When HfZrO4 [C2/m] (+1% biaxial strain in the (010) plane) is calculated with PBE, the first-shell Hf bond distance (max.) is 2.228 Å and the lattice strain perpendicular to the (010) planes is -0.894 %.
We ran PBE on ordered Hf0.25Zr0.75O2 [Amm2] (biaxially strained by +1.5% in the (001) plane) and found that its first-shell Hf bond distance (max.) is 2.082 Å and its lattice strain perpendicular to the (001) planes is -0.563 %.
We ran PBE on Hf3Zr4Sn [Pmm2] (+3% uniaxial strain along [001]) and found that its first-shell Hf bond distance (max.) is 3.314 Å and its mean strain normal to the load axis is -0.890 %.
We ran r2SCAN on Hf5N5O2 [C2/m] (-1.5% uniaxial strain parallel to [010]) and found that its first-shell Hf bond distance (max.) is 2.404 Å and its mean strain normal to the load axis is 0.322 %.
When Sn2HfGeSi2N8 [Cm] (+1.6% uniaxial strain along [001]) is calculated with PBEsol, the first-shell Hf bond distance (max.) is 2.254 Å and the mean strain normal to the load axis is -0.309 %.
We ran PBE on ordered Hf0.5Ti0.5N [Pmmn] (1.5 GPa) and found that its first-shell Hf bond distance (max.) is 2.234 Å and its volume strain εV is -0.568 %.
When SnHf5N6 [C2/m] (biaxially strained by -1.2% in the (010) plane) is calculated with PBEsol, the first-shell Hf bond distance (max.) is 2.297 Å and the lattice strain perpendicular to the (010) planes is 0.888 %.
We ran r2SCAN on Sn3HfO8 [Cmmm] (1.5 GPa) and found that its first-shell Hf bond distance (max.) is 2.197 Å and its volume strain εV is -0.620 %.